Simulation summary

SevenNet-0 (machine-learned potential) predicts that Sc4CuAg3O8 (Imm2) has a volume of 13.9 Å³ per atom.

r2SCAN+SOC gives Li2HgBr4 (I-4) a volume of 29.1 Å³ per atom.